rev-vdW-DF2 gives Mo₃ReSe₄Te₄ (space group Pm, No. 6) (ε_[010] = +0.5%, uniaxial) a near-Fermi-level density of states (DOS, window half-width ≈ 0.4 eV) of 0.281 states/eV per atom, an E_strain of 0.283 meV/atom and a uniaxial stress (tension positive) of 0.579 GPa. HSE06 gives Co₄Pd₅PtNi₂ (space group P1, No. 1) (ordered, space group P1, 40% unlike pairs) (remark: doubtful: the cells may be in different spin or electronic states, so their differences needn't come from the stated change) a near-Fermi-level density of states (DOS, window half-width ≈ 0.4 eV) of 0.332 states/eV per atom, a spin polarization near the Fermi level of -28.62 % and a largest local spin magnetic moment μ_spin of 2.329 μB. PBEsol predicts that Au₂SnSb (space group Fd-3m, No. 227) (remark: doubtful: the k-mesh, or the interpolation on it, may be too coarse) has a near-Fermi-level density of states (DOS, window half-width ≈ 0.4 eV) of 0.413 states/eV per atom. PBEsol predicts that AgAu₇CuSn₂ (space group Cm, No. 8) (under uniaxial strain of -2.25% in the [100] direction, other dimensions fixed) has a near-Fermi-level density of states (DOS, window half-width ≈ 0.4 eV) of 0.311 states/eV per atom, an E_strain of 4.695 meV/atom and a uniaxial stress (tension positive) of -3.869 GPa. vdW-DF-cx gives NbWSe₂Te₂ (space group P3m1, No. 156) ((0001) in-plane biaxial strain of +0.5%) (remark: doubtful: the average over energy may be far from the value at the Fermi level itself, and can even change the other way) a near-Fermi-level density of states (DOS, window half-width ≈ 0.4 eV) of 0.462 states/eV per atom. r²SCAN gives Nb₈Mo₆FeNi (space group Fmmm, No. 69) (under 3 GPa pressure) a near-Fermi-level density of states (DOS, window half-width ≈ 0.4 eV) of 0.732 states/eV per atom. r²SCAN gives HfZr₃Ti₄Ge₄ (space group Amm2, No. 38) (under biaxial strain of -3.6% in the (010) plane, other dimensions fixed) a near-Fermi-level density of states (DOS, window half-width ≈ 0.4 eV) of 0.842 states/eV per atom, an E_strain of 54.53 meV/atom and a ⟨σ∥⟩ (tension positive) of -14.72 GPa. rev-vdW-DF2 gives TaNb₃S₈ (space group Imm2, No. 44) (under 1.5 GPa pressure) a near-Fermi-level density of states (DOS, window half-width ≈ 0.4 eV) of 0.689 states/eV per atom. HSE06 predicts that SnIn₄Te₇ (space group P-3m1, No. 164) (lattice parameters set to SnSb₄Te₇ values) has a near-Fermi-level density of states (DOS, window half-width ≈ 0.4 eV) of 0.195 states/eV per atom. rev-vdW-DF2 gives Sn₂Ta₂SSe₇ (space group P3m1, No. 156) a near-Fermi-level density of states (DOS, window half-width ≈ 0.4 eV) of 0.363 states/eV per atom. TASK predicts that TaWS₂Se₂ (space group Pm, No. 6) has a near-Fermi-level density of states (DOS, window half-width ≈ 0.4 eV) of 0.277 states/eV per atom. r²SCAN predicts that Nb₅Mo₃ (space group P4/mmm, No. 123) has a near-Fermi-level density of states (DOS, window half-width ≈ 0.4 eV) of 0.835 states/eV per atom. optB88-vdW gives Pd5PtSn8 (space group P2/m) (+1.2% shear strain between [001] and [010]) a near-Fermi-level density of states (DOS, window half-width ≈ 0.4 eV) of 0.368 states/eV per atom. EV93 predicts that MnAg₃Se₄ (space group I-42m, No. 121) (ferromagnetic configuration) has a near-Fermi-level density of states (DOS, window half-width ≈ 0.4 eV) of 0.465 states/eV per atom, a spin polarization near the Fermi level of 56.90 % and a largest local spin magnetic moment μ_spin of 2.641 μB. PBEsol gives Ag₂ZnSnS₂Te₂ (space group P1, No. 1) a near-Fermi-level density of states (DOS, window half-width ≈ 0.4 eV) of 0.343 states/eV per atom and a relative energy vs. Fmm2 ordering of 49.94 meV/atom. PBEsol gives VAl₂Fe (space group Cccm, No. 66) a near-Fermi-level density of states (DOS, window half-width ≈ 0.4 eV) of 0.886 states/eV per atom, a spin polarization near the Fermi level of -4.36 %, a largest local spin magnetic moment μ_spin of 1.682 μB and a relative energy vs. I4/mmm ordering of 6.307 meV/atom.